Computed values

HSE06 on r²SCAN geometries predicts that an O atom (bonded to 3 Ga and 1 Zn at 1.94 to 2.04 Å) in a-Ga-Zn-O (cation ratio Ga:Zn = 5:1) (pristine, quenched model 8) (remark: such values missed their lab check; a learned potential made the glass) has a quadrupole coupling C_Q of ¹⁷O of 1.72 MHz.